Computed values

| compound | symmetry | system | theory | remark | result | measured |
|---|---|---|---|---|---|---|
| TiNbN2 | I41/amd | - | LAK | doubtful: it includes the strain energy of another functional's geometry | E − E(P2/m) 11.22 meV per atom | - |
| BaRbFe4As4 | Cmmm | no spin | r2SCAN | doubtful: it includes the strain energy of another functional's geometry | ΔE relative to the FM-initialized calculation 168.0 meV per Fe atom | - |
| Mo1 O12 W3 | Pmmm, orthorhombic | - | PBE0@PBE | - | calculated minimum direct band gap 2.575 eV | - |
| Bi2 Ga1 O6 Sc1 | R3, rhombohedral | - | PBE | - | calculated minimum direct band gap 3.202 eV | - |
| Ga2 S2 Te1 | I4/mmm, tetragonal | - | PET-MAD-S 1.6 (machine-learned potential) | - | elastic stiffness constant C11 -14.42 GPa; elastic stiffness constant C12 167.2 GPa; elastic stiffness constant C13 65.17 GPa; elastic stiffness constant C33 94.27 GPa; elastic stiffness constant C44 -2.33 GPa | - |
| Nb1 O6 Sr2 Ti1 | P4/mmm, tetragonal | ε_biax = +3% in the (001) plane | r2SCAN | - | density of states N(E) averaged over approximately EF ± 0.2 eV 0.227 states/eV per atom; total energy per atom referenced to zero strain 26.87 meV per atom; average in-plane stress (tensile positive) 10.57 GPa | - |
| VWCN | R3m | -2% uniaxial strain along [0001] | PW91 | - | density of states N(E) averaged over approximately EF ± 0.2 eV 0.485 states/eV per atom; average electron speed at the Fermi level 4.192 10⁵ m/s; total energy per atom referenced to zero strain 4.182 meV per atom; applied uniaxial stress (σ > 0 for tension) -6.770 GPa | - |
| Bi2 Ga1 In1 O6 | P-6m2, hexagonal | - | PBE0 | - | calculated minimum direct band gap 3.799 eV | - |
| Bi1 Sb1 Se2 Te1 | - | ultrathin sheet, biaxially strained in plane by +0.75% | PBEsol | - | calculated band-gap energy 0.8 eV | - |
| Ge1 Mo2 Si7 Ta2 | Imm2, orthorhombic | - | PBE | - | ΔHf -0.4 eV per atom | - |
| As1 In3 N1 Sb1 | P3m1, trigonal | pressurized to 1 GPa | r2SCAN | - | calculated band-gap energy 0.0 eV | - |
| Mo1 S4 Ta1 | - | ultrathin sheet, biaxially strained in plane by +4.5% | PBEsol | - | density of states N(E) averaged over approximately EF ± 0.2 eV 0.379 states/eV per atom; total energy per atom referenced to zero strain 56.89 meV per atom; mean in-plane 2D stress (positive = tensile) 6.246 N/m | - |
| BiSbSTe2 | - | sheet | PET-OMat-S (machine-learned potential) | - | ΔHf -0.2 eV per atom | - |
| Fe1 O1 | Fm-3m, cubic | ε_biax = -0.5% in the (001) plane | PBEsol | - | crystal density 6.252 g/cc; average nearest-neighbor distance 2.114 angstrom; distance from oxygen to the closest atom in its first coordination shell 2.114 angstrom; maximum first-shell O–neighbour separation r_max 2.135 angstrom; relative change in the (001) interplanar spacing 0.515 % | unstrained Fe1 O1 (cubic, Fm-3m): density 5700 kg/m³ (298 K) |
| Cd2 Se1 Te1 | R-3m, rhombohedral | - | r2SCAN+rVV10 | - | ΔHf -0.5 eV per atom | - |
| Li2AgHF2 | P-3m1 | +3% biaxial strain in the (0001) plane, other dimensions held | WC | - | total energy per atom referenced to zero strain 7.130 meV per atom; average in-plane stress (tensile positive) 3.445 GPa | - |